DFT results

Task: estimate the DD-RSH-CAM result for Ir incorporated on the Bi sublattice in paraguanajuatite (bismuth selenide).
Answer: closest iridium–selenium distance, charge state 0 2.51 Å and off-center distance of the Ir dopant, charge state 0 0.34 Å